Computed values

CaMo3(BO3)4 (C2) by r²SCAN+U shifted to the HSE06 gap → calculated absorption onset energy minus bandgap 0.17 eV, direct absorption onset at α = 10 μm⁻¹ 4.43 eV, coefficient of direct absorption for 589 nm light 0.76 per μm, ideal solar cell efficiency η (thickness L = 0.5 μm, direct absorption) 16.3 %
La2FeN3 (Immm) by r²SCAN shifted to the HSE06 gap → calculated absorption onset energy minus bandgap 0.35 eV, direct absorption onset at α = 10 μm⁻¹ 1.54 eV, coefficient of direct absorption for 589 nm light 29 per μm, ideal solar cell efficiency η (thickness L = 0.5 μm, direct absorption) 20.7 %
KFeCr₂O₉ (P2₁/m) by r²SCAN+U shifted to the HSE06 gap → calculated absorption onset energy minus bandgap 0.53 eV, direct absorption onset at α = 10 μm⁻¹ 2.40 eV, coefficient of direct absorption for 589 nm light 3.7 per μm, ideal solar cell efficiency η (thickness L = 0.5 μm, direct absorption) 19.5 %
ZnLiRbTe₂ (I4̄m2) by r²SCAN+rVV10 shifted to the HSE06 gap → calculated absorption onset energy minus bandgap 0.05 eV, direct absorption onset at α = 10 μm⁻¹ 3.18 eV, coefficient of direct absorption for 589 nm light 0.00 per μm, ideal solar cell efficiency η (thickness L = 0.5 μm, direct absorption) 11.1 %